{"formula": "β-Si3N4 (0001) surface without adsorbates", "case": "surface N atom (bonded to 2 Si, and to Si of the adsorbate; 0.1 Å below the adsorbate-free surface's top heavy atom) beside reacted SiMe3(NMe2) (split into C4H11NSi (on N and Si), H (on N) and CH3 (on Si)), surface coverage 0.67 nm⁻²", "xc": "PBEsol ΔSCF on r²SCAN+rVV10 geometries", "remark": "its lab check passed, but had no case like this; the surface is metastable, as it has a lower form; other products may be lower", "core-level N 1s binding energy (from the vacuum level of the adsorbate-free surface, calibrated to one measured line) [eV]": 403.56, "core-level N 1s binding-energy shift (relative to the substrate's own line) [eV]": 0.75}